Lu2Co2AlSi3 (Cm, No. 8); r2SCAN; volume: 15 Å³/atom
CsMg4P3 (R-3m, No. 166); HSEsol; volume: 24 Å³/atom
SrIr2ZnIn2 (P6/mmm, No. 191); r2SCAN; volume: 20 Å³/atom
WMo3Si8 (C222); r2SCAN; volume: 13 Å³/atom